Computed values

[DFT (PBEsol)] Ta3Co3Ge2Si [P-6]: density of states within about 0.2 eV of the Fermi energy = 0.799 states/eV per atom
[DFT (PBEsol)] Ti2HfCN2 [P3m1], (11-20) in-plane biaxial strain of -3%: density of states within about 0.2 eV of the Fermi energy = 0.327 states/eV per atom, E_strain = 37.01 meV atom⁻¹, average in-plane stress (σxx + σyy)/2 (tensile > 0) = -19.89 GPa
[DFT-LDA] Au-Cu-Sn compound AuCu3Sn4 [P-3m1]: density of states within about 0.2 eV of the Fermi energy = 0.352 states/eV per atom
[WC] Rh-Cu-Al compound RhCuAl4 [P4/mmm]: density of states within about 0.2 eV of the Fermi energy = 0.472 states/eV per atom
[DFT (PBE)] ruthenium cobalt nickel silicide (RuCoNiSi6) [Imm2]: density of states within about 0.2 eV of the Fermi energy = 0.376 states/eV per atom
[DFT (PBE)] Co-Ag-Cu compound Co2Ag3Cu [P2/m]: density of states within about 0.2 eV of the Fermi energy = 0.881 states/eV per atom, spin polarization near EF = -66.03 %, maximum spin magnetic moment on a single atom = 1.746 μB
[DFT-LDA] In2CO [R-3m]: density of states within about 0.2 eV of the Fermi energy = 0.197 states/eV per atom, Fermi-surface average of vF = 5.037 10⁵ m/s
[DFT (r2SCAN)] hexagonal vanadium disilicide: density of states within about 0.2 eV of the Fermi energy = 0.546 states/eV per atom
[DFT (PBEsol)] Ta-Ru compound TaRu3 [Pm-3m], uniaxially strained by +0.5% along [110]: density of states within about 0.2 eV of the Fermi energy = 1.100 states/eV per atom, Fermi-surface average of vF = 4.873 10⁵ m/s
[DFT (PBEsol)] hcp elemental silver [P63/mmc]: density of states within about 0.2 eV of the Fermi energy = 0.280 states/eV per atom, Fermi-surface average of vF = 13.39 10⁵ m/s
[DFT (PBE)] Fe-Pt-Ni compound FePtNi6 [P4/mmm]: density of states within about 0.2 eV of the Fermi energy = 1.160 states/eV per atom, spin polarization near EF = -65.57 %, maximum spin magnetic moment on a single atom = 3.004 μB
[optB88-vdW] SiSn [Cm], +2% biaxial strain in the (100) plane: density of states within about 0.2 eV of the Fermi energy = 0.046 states/eV per atom